Computed values

cadmium magnesium tungsten oxide CdMgW<sub>2</sub>O<sub>8</sub> (P2, No. 3) by SevenNet-l3i5 (machine-learned potential) -> K<sub>0</sub> 122 GPa
yttrium chromium germanide YCrGe<sub>3</sub> (P6<sub>3</sub>/mmc, No. 194), ferromagnetic configuration by DFT-PBEsol -> unit-cell parameter a 6.005 angstrom, lattice parameter c 5.582 angstrom, mass per unit volume 6.836 g/cm3, mean nearest-neighbor separation 2.556 angstrom
As<sub>4</sub>Ga<sub>3</sub>AlN<sub>8</sub> (P3m1, No. 156), lattice fixed to that of In<sub>4</sub>Ga<sub>3</sub>AlN<sub>8</sub> by DFT-PBEsol -> calculated band-gap energy 0.00 eV
thallium chromium vanadium oxide TlCrVO<sub>4</sub> (Pmmn, No. 59) by DFT-r2SCAN -> total magnetic moment per atom 0.00 μ_B/atom